First-principles data

Within rev-vdW-DF2, Hf3SSe5 (space group P31m) is found to have a hole mass (harmonic mean over directions) of 0.304 m_e, a shear modulus (Hill average) of 24.94 GPa, a Young's modulus (Hill average) of 60.30 GPa, an elastic constant C11 of 120.9 GPa and an elastic constant C12 of 23.69 GPa. Within DFT-r2SCAN, Sr4TeSe3 (space group I4/mmm) is found to have a hole mass (harmonic mean over directions) of 0.442 m_e and an energy relative to the P4/mmm order of 2.352 meV/atom. Mg2PAs3 (space group Cmc21) was studied in DFT-PBEsol, where its hole mass (harmonic mean over directions) equals 0.192 m_e, its shear modulus (Hill average) equals 17.32 GPa, its Young's modulus (Hill average) equals 46.79 GPa, its Poisson's ratio (Hill average) equals 0.350 and its longitudinal speed of sound in a polycrystal equals 4.654 km/s. cadmium tin chloride (CdSnCl6) (space group R-3) was studied in DFT-r2SCAN (remark: doubtful), where its hole mass (harmonic mean over directions) equals 2.110 m_e. Sc2AlBN4 (space group Pm) was studied in DFT-PBEsol, where its hole mass (harmonic mean over directions) equals 0.638 m_e. germania (space group P21) was studied in DFT-r2SCAN (remark: doubtful), where its hole mass (harmonic mean over directions) equals 4.195 m_e. trigonal Ge2Bi2Te5 was studied in r²SCAN+rVV10, where its hole mass (harmonic mean over directions) equals 0.129 m_e. C10H8BrAs3O2 (space group P21/m) was studied in DFT (LDA), where its hole mass (harmonic mean over directions) equals 1.374 m_e.